Computed values

With MACE-MPA-0 (machine-learned potential), we obtain for GaMg4Pt2Si (space group P-6m2) a min. optical phonon freq. at Γ (imag. as negative) of 69.61 1/cm.

With rev-vdW-DF2, we obtain for Br on the As site in zinc-blende AlAs (1 out of 27) (remark: doubtful) a ΔE_sub of 2.0 eV.

Calculations on the Mn_Co defect in CoFe2 (space group I4/mmm) (1 out of 9) with GGA-PBEsol (remark: doubtful) yield a net spin magnetic moment per cell of 60.89 μ_B.

With r²SCAN, we obtain for Bi3SbY4 (space group P2/c) an electronic DOS in a window of about ±0.4 eV centered on the Fermi energy of 0.120 states/eV per atom.

Calculations on a freestanding sheet of CrCu2Se4 with r²SCAN yield a lattice parameter a of 5.417 Å and a vertical height h between the lowest and highest atoms of 2.765 Å.

With r²SCAN, we obtain for AlAs2In4P3 (space group I-4m2) an electron effective mass of 0.08 m_0.

Calculations on the Ti_V defect in Hf2N3V (space group P-3m1) (1 out of 4) with MS-PBEl (remark: doubtful) yield an electronic DOS in a window of about ±0.4 eV centered on the Fermi energy of 0.421 states/eV per atom.

With GGA-PBEsol, we obtain for Be2CuGaSe4 (space group I-42m) a lattice parameter a of 5.354 Å, a c of 10.75 Å, a mass density of 5.035 g/cm3, a nearest-neighbor distance averaged over all atoms of 2.289 Å and an average distance from Be to its 4 nearest neighbors of 2.254 Å.

With HSE, we obtain for CdGaSbTe (space group R3m) a calculated widest band gap in the vicinity of the Fermi level of 0.584 eV and a calculated energy gap between occupied and unoccupied states of 0.584 eV.

Calculations on the neutral v_La defect in LaO3Y (space group P-6m2) (30-site supercell) with r²SCAN yield a net spin magnetic moment per cell of 3 μ_B and a highest spin magnetic moment among all atomic sites of 0.260 μ_B.

With r²SCAN, we obtain for Au4Ba9Bi2La (space group C2/m) (dopants far apart) a lattice parameter a of 12.82 Å, a unit cell dimension b of 15.15 Å, a c of 12.79 Å and a closest separation of the La atom pair of 9.047 Å.

With rev-vdW-DF2, we obtain for Pt16Sn15Zr (space group P-6m2) an electronic DOS in a window of about ±0.4 eV centered on the Fermi energy of 0.389 states/eV per atom.